a-Mg-Ga-Zn (20 at.% Ga and 10 at.% Zn, balance Mg)
functional: r²SCAN
remark: a learned potential made the glass; this method failed its lab check
total thermal conductivity at 600 K: 21.8 W/m-K